Computed values

We ran r2SCAN, with HSE06's ε∞ on orthorhombic Gd2O5Ti and found that its static dielectric constant is 15.7. When Si2BAsO8 (P-4) is calculated with DFT (r2SCAN), the static dielectric constant is 4.8.